Within LAK on r²SCAN geometries, an O atom (bonded to 1 In, 2 Ga and 1 Zn; 3.86 Å from the defect) at an O vacancy (charge +2; the missing O was bonded to 1 In, 1 Ga and 1 Zn; nearest metals Ga at 2.1 Å, Zn at 2.1 Å, In at 2.5 Å, Ga at 3.0 Å and Zn at 3.4 Å) in amorphous InGaZnO4 (remark: such values missed their lab check; a learned potential made the glass; the sign means little, as η is near 1) is found to have an oxygen-17 quadrupolar coupling C_Q of -2.43 MHz.